First-principles data

cubic C in Fd-3m, No. 227, substitutional cadmium impurity, charge -2, defect conc. 1E20 cm-3, w/o free-carrier scattering
functional: r²SCAN + T-matrix and Boltzmann transport
remark: this method missed its lab check on dopants that give free carriers
lattice thermal conductivity κL at 200 K: 629 W/m-K
lattice thermal conductivity κL at 400 K: 425 W/m-K
lattice thermal conductivity κL at 600 K: 385 W/m-K

4H-SiC, sulfur on the carbon site, 4H polytype, C(h) site, q = +2, no phonon-carrier scattering, defect concentration 1×10²⁰ cm⁻³, directionally averaged
functional: r²SCAN + T-matrix and Boltzmann transport
remark: this method missed its lab check on dopants that give free carriers; the defect's scattering is probably a little low
lattice thermal conductivity κL at 200 K: 550 W/m-K
lattice thermal conductivity κL at 400 K: 192 W/m-K
lattice thermal conductivity κL at 600 K: 121 W/m-K

wurtzite AlN in P63mc, interstitial Zn, charge +2, no free-carrier scattering, 1e20 defects/cm³, averaged over directions
functional: HSE06 (partly with r²SCAN force constants) + T-matrix and Boltzmann transport
remark: the same calculation in r2SCAN missed its lab check on dopants that give free carriers; the defect's scattering is probably a little low
lattice thermal conductivity κL at 200 K: 169 W/m-K
lattice thermal conductivity κL at 400 K: 97.0 W/m-K
lattice thermal conductivity κL at 600 K: 71.5 W/m-K

ZnInGaO4 in R3m, B on In's site, ordered model, neutral, B relaxed off the site, like an interstitial beside a vacancy, 1e20 defects/cm³, averaged over directions
functional: PBEsol (partly with r²SCAN force constants) + T-matrix and Boltzmann transport
remark: the same calculation in r2SCAN missed its lab check; the real, disordered material conducts heat much less well
lattice thermal conductivity κL at 200 K: 24.0 W/m-K
lattice thermal conductivity κL at 400 K: 12.1 W/m-K
lattice thermal conductivity κL at 600 K: 8.21 W/m-K